crystal	case	method	remark	transition-state energy relative to the isolated neutral dangling bond and gas-phase HCl [eV]
Ge dangling bond with two Ge and one O back bonds near the Ge(001)/SiO2 interface	0.6 Å into the Ge from interface 1, total charge 0, reaction: Ge• + HCl → Ge-Cl + H	RPBE	one path at one site in one model; a route with other bond changes is lower; the released atom ends up bonded, not free; an end point may not be fully relaxed; may include a change elsewhere in the stack; more than one step, with one saddle converged; not checked against measurements	2.59